Simulation summary

Within PBEsol, Rh4 Sc3 Zn1 [R-3m] is found to have a lowest zone-centre optic mode frequency (negative when imaginary) of 109.0 cm-1. La3CuO6 [P2/m] was studied in PBEsol, where its lowest zone-centre optic mode frequency (negative when imaginary) equals 86.75 cm-1. Within EAM (force field), Al1 Cu3 Ti2 [P6_3/mmc] is found to have a lowest zone-centre optic mode frequency (negative when imaginary) of 45.54 cm-1. Within EAM (force field), Fe2 Pd5 [C2/c] is found to have a lowest zone-centre optic mode frequency (negative when imaginary) of 80.37 cm-1. Within PBEsol, Co3 Pd2 Pt1 [C2/m] is found to have a lowest zone-centre optic mode frequency (negative when imaginary) of 89.74 cm-1. Within PET-OMat-S (machine-learned potential), C2 Ga1 Mn4 Zn1 [P-6m2] is found to have a lowest zone-centre optic mode frequency (negative when imaginary) of 81.64 cm-1. Within EAM (force field), Pd8Au3 [C2/m] is found to have a lowest zone-centre optic mode frequency (negative when imaginary) of 51.18 cm-1. Within MACE-MPA-0 (machine-learned potential), Fe3 Pd2 Rh1 [Cmmm] is found to have a lowest zone-centre optic mode frequency (negative when imaginary) of 113.7 cm-1. Within PBEsol, Ag1 Cu9 [Cmmm] is found to have a lowest zone-centre optic mode frequency (negative when imaginary) of 96.31 cm-1. ScTeSe4 [C2/m] was studied in rVV10, where its lowest zone-centre optic mode frequency (negative when imaginary) equals 57.98 cm-1. Al1 Pt1 Ta1 [F-43m] was studied in PBEsol, where its lowest zone-centre optic mode frequency (negative when imaginary) equals 182.6 cm-1. Al2 Ga1 Mn1 [I4/mmm] was studied in PBEsol, where its lowest zone-centre optic mode frequency (negative when imaginary) equals 173.9 cm-1. Within PBEsol, Ba4 Bi1 O1 Sb1 [I4mm] is found to have a lowest zone-centre optic mode frequency (negative when imaginary) of 45.37 cm-1. Within PBEsol, Ca1 Cl4 Cs1 Rb1 [I4mm] is found to have a lowest zone-centre optic mode frequency (negative when imaginary) of 12.02 cm-1. Within PBEsol, LaRhAl2 [Cmcm] is found to have a lowest zone-centre optic mode frequency (negative when imaginary) of 80.68 cm-1. Within SevenNet-l3i5 (machine-learned potential), N2 O1 Ti2 [Cmc2_1] is found to have a lowest zone-centre optic mode frequency (negative when imaginary) of 103.7 cm-1. Within PBEsol, Al1 In4 P3 Sb2 [I-4m2] is found to have a lowest zone-centre optic mode frequency (negative when imaginary) of 39.73 cm-1. Co3 Mn1 [P-6m2] was studied in r2SCAN (remark: doubtful), where its lowest zone-centre optic mode frequency (negative when imaginary) equals 44.66 cm-1. Within PBEsol, Li1 Na1 S4 Ta2 [P-3m1] is found to have a lowest zone-centre optic mode frequency (negative when imaginary) of 45.03 cm-1. Within PET-OMat-S (machine-learned potential), Au6 Mn2 Pd3 [C2/m] is found to have a lowest zone-centre optic mode frequency (negative when imaginary) of 46.10 cm-1. Within PET-OMat-S (machine-learned potential), As2 Ni3 Sb2 [P2_1/c] is found to have a lowest zone-centre optic mode frequency (negative when imaginary) of 63.77 cm-1. Au1 Br7 Cs2 [I4/mmm] was studied in PET-OMAD-S+D3(BJ) (machine-learned potential), where its lowest zone-centre optic mode frequency (negative when imaginary) equals 23.16 cm-1. Within PBEsol, InGa4As4Sb [Imm2] is found to have a lowest zone-centre optic mode frequency (negative when imaginary) of 45.93 cm-1. Pd1 Rh4 Ti5 [P4/mmm] was studied in PET-MAD-S 1.6 (machine-learned potential), where its lowest zone-centre optic mode frequency (negative when imaginary) equals 44.08 cm-1.